We ran DFT-LDA on silver aluminum telluride (AgAlTe2) in #156 (remark: doubtful: it includes the strain energy of another functional's geometry) and found that its formation enthalpy is -0.2 eV per atom.
When Ag2ClCuS3Te in #8 is calculated with SevenNet-0+D3(BJ) (machine-learned potential), the formation enthalpy is -0.2 eV per atom.
We ran SevenNet-l3i5 (machine-learned potential) on Cu2O4PbZn in #164 and found that its formation enthalpy is -0.7 eV per atom.
When Al5CuRu in #187 is calculated with DFT (PBE), the formation enthalpy is -0.1 eV per atom.